formula & system & theory & remark & activation energy from the adsorbed state [eV] & relative energy of the TS (separated reactants = 0) [eV] \\
\hline
hydroxylated monoclinic HfO2(-111), with 2.3 terminal OH and 2.3 bridging OH per nm² & reaction O-SiH3* + H2O → O-SiH2(OH)* + H2 (co-reactant's ligand exchange; following O-H* + SiH3(NiPr2) → O-SiH3* + HNiPr2; the grafted Si is bonded to two O of the surface), 1.31 nm² cell & HSE06-D3(BJ)//r2SCAN+rVV10 & r2SCAN+rVV10 missed its lab check on barriers; a higher saddle may lie on the way; the barrier may be largely the molecule's release from another site & 1.23 & -0.09 \\